crystal  symmetry  system  functional  remark  heat of formation [eV/atom]
CaYSeS  P4mm, No. 99  superlattice period 4 + 4  rMS-RPBEl  doubtful: it includes the strain energy of another functional's geometry  -1.92